Computed values

triclinic InPt2 (P-1)
functional: r²SCAN
electronic density of states near the Fermi level (within about 0.4 eV): 0.363 states/eV per atom
highest Γ-point phonon frequency of the simulation cell: 182.0 cm⁻¹

WNi4 (I4/m)
functional: r²SCAN
electronic density of states near the Fermi level (within about 0.4 eV): 0.966 states/eV per atom

Co3NiSi8 (Pm-3m), +3% biaxial strain in the (110) plane
functional: r2SCAN+rVV10
electronic density of states near the Fermi level (within about 0.4 eV): 0.285 states/eV per atom
total energy per atom referenced to zero strain: 21.13 meV/atom
average in-plane stress (tensile positive): 8.586 GPa

tetragonal W3Ta2HfC6 (P4/mmm)
functional: LDA
electronic density of states near the Fermi level (within about 0.4 eV): 0.393 states/eV per atom

trigonal Bi2FeBa3O9 (P-3m1), at 3 GPa
functional: GGA-PBEsol
electronic density of states near the Fermi level (within about 0.4 eV): 0.223 states/eV per atom
spin polarization near the Fermi level: -49.69 %
maximum spin magnetic moment on a single atom: 2.639 Bohr magnetons

L12 InAg3
functional: HSE
electronic density of states near the Fermi level (within about 0.4 eV): 0.279 states/eV per atom

RuIr3 (Pm-3m)
functional: HSE
electronic density of states near the Fermi level (within about 0.4 eV): 0.706 states/eV per atom
highest Γ-point phonon frequency of the simulation cell: 250.7 cm⁻¹

monoclinic ZnAg2Ca3 (P2/m)
functional: rev-vdW-DF2
electronic density of states near the Fermi level (within about 0.4 eV): 0.713 states/eV per atom

orthorhombic WMnB4 (Immm)
functional: OFR2
electronic density of states near the Fermi level (within about 0.4 eV): 0.429 states/eV per atom
spin polarization near the Fermi level: 16.58 %
maximum spin magnetic moment on a single atom: 3.003 Bohr magnetons

triclinic Nb4W (P-1)
functional: WC
electronic density of states near the Fermi level (within about 0.4 eV): 1.152 states/eV per atom

Ni2SnGe3 (Pn-3m)
functional: AM05
remark: doubtful
electronic density of states near the Fermi level (within about 0.4 eV): 0.365 states/eV per atom

hexagonal VWN2 (P-6)
functional: vdW-DF2
electronic density of states near the Fermi level (within about 0.4 eV): 0.579 states/eV per atom

monoclinic Ir3CoGe4 (Pm)
functional: GGA-PBEsol
electronic density of states near the Fermi level (within about 0.4 eV): 0.617 states/eV per atom
modulus of rigidity (Hill average): 60.43 GPa
modulus of elasticity (Hill average): 163.2 GPa
highest Γ-point phonon frequency of the simulation cell: 275.2 cm⁻¹
E_mix (ref. CoGe and IrGe, both Pnma): 6.304 meV/atom
Poisson's ratio from the Hill-averaged bulk and shear moduli: 0.350

TaTi2Ni6Al3 (Immm)
functional: HSE
electronic density of states near the Fermi level (within about 0.4 eV): 0.528 states/eV per atom
E_mix (ref. TiNi2Al and TaNi2Al, both Fm-3m): 4.258 meV/atom

triclinic PdSnPt2Se8 (P-1)
functional: LDA
electronic density of states near the Fermi level (within about 0.4 eV): 0.241 states/eV per atom

body-centered cubic Mo
functional: rSCAN
electronic density of states near the Fermi level (within about 0.4 eV): 0.600 states/eV per atom

rhombohedral Bi (R-3m)
functional: optB86b-vdW
remark: doubtful
electronic density of states near the Fermi level (within about 0.4 eV): 0.249 states/eV per atom

orthorhombic Cu3Ba2O5 (Cmmm)
functional: GGA-PBEsol
electronic density of states near the Fermi level (within about 0.4 eV): 0.288 states/eV per atom
modulus of rigidity (Hill average): 47.04 GPa
modulus of elasticity (Hill average): 122.7 GPa
highest Γ-point phonon frequency of the simulation cell: 566.7 cm⁻¹
Poisson's ratio from the Hill-averaged bulk and shear moduli: 0.305
longitudinal sound velocity vl (polycrystalline): 5.198 km/s

monoclinic AlZn2Ba2 (C2/m)
functional: GGA-PBEsol
electronic density of states near the Fermi level (within about 0.4 eV): 0.669 states/eV per atom

Ni7PdSi4 (I-42m)
functional: HSE12
electronic density of states near the Fermi level (within about 0.4 eV): 0.262 states/eV per atom

Ti2MoC2Si (P63mc)
functional: rSCAN
electronic density of states near the Fermi level (within about 0.4 eV): 0.348 states/eV per atom

MgRhN (P4/mmm)
functional: r²SCAN
electronic density of states near the Fermi level (within about 0.4 eV): 0.530 states/eV per atom
highest Γ-point phonon frequency of the simulation cell: 774.4 cm⁻¹

Ni3InSn2 (Cmmm)
functional: HSE
electronic density of states near the Fermi level (within about 0.4 eV): 0.255 states/eV per atom

rhombohedral InPd (R-3m)
functional: OFR2
electronic density of states near the Fermi level (within about 0.4 eV): 0.342 states/eV per atom

monoclinic GeTe2 (P2_1/c), at 1.5 GPa
functional: LDA
electronic density of states near the Fermi level (within about 0.4 eV): 0.291 states/eV per atom

orthorhombic InAl7Cu2Ag2 (Fmm2)
functional: rev-vdW-DF2
electronic density of states near the Fermi level (within about 0.4 eV): 0.280 states/eV per atom

YGa2 (P6/mmm)
functional: r²SCAN
electronic density of states near the Fermi level (within about 0.4 eV): 0.361 states/eV per atom
highest Γ-point phonon frequency of the simulation cell: 278.9 cm⁻¹

hexagonal Cd2La (P6/mmm)
functional: GGA-PBEsol
electronic density of states near the Fermi level (within about 0.4 eV): 0.692 states/eV per atom

hexagonal MoB2 (P6_3/mmc), on the lattice of CrB2
functional: rSCAN
electronic density of states near the Fermi level (within about 0.4 eV): 0.196 states/eV per atom

orthorhombic Pt4Nb3Ta (Fmm2)
functional: GGA-PBEsol
electronic density of states near the Fermi level (within about 0.4 eV): 0.790 states/eV per atom
modulus of rigidity (Hill average): 120.3 GPa
modulus of elasticity (Hill average): 312.4 GPa
highest Γ-point phonon frequency of the simulation cell: 242.4 cm⁻¹
E_mix (ref. NbPt and TaPt, both Pmma): -2.416 meV/atom
Poisson's ratio from the Hill-averaged bulk and shear moduli: 0.298

tetragonal SnCo2Zr (I4/mmm)
functional: r²SCAN
electronic density of states near the Fermi level (within about 0.4 eV): 0.289 states/eV per atom
spin polarization near the Fermi level: 39.13 %
maximum spin magnetic moment on a single atom: 1.235 Bohr magnetons

Sc2ZrPt3 (Immm)
functional: BEEF-vdW
electronic density of states near the Fermi level (within about 0.4 eV): 0.552 states/eV per atom